Simulation summary

BaS2 (barium disulfide) [Immm]
functional: r2SCAN+rVV10 shifted to the HSE06 gap
refractive index at long wavelengths: 2.11
electronic permittivity: 4.43
refractive index at 589 nm: 2.20
birefringence at long wavelengths: 0.320
birefringence at 589 nm: 0.355
onset of direct absorption at 1 per μm: 2.48 eV

SnCu2BaGe [P4/nmm]
functional: r²SCAN
field gradient Vzz (Ba): 3.59 ×10²¹ V/m²
field gradient's asymmetry (Ba): 0.00
quadrupole coupling size (Ba): 20.5 MHz
highest NQR line (Ba): 10.2 MHz
field gradient Vzz (Sn): -18.7 ×10²¹ V/m²
field gradient's asymmetry (Sn): 0.00

PuAcYO6 [P-31c]
functional: HSE06
calculated least direct gap: 2.63 eV

GaPt6Mn5 [Immm]
functional: r²SCAN
net magnetic moment: 0.36 μB per atom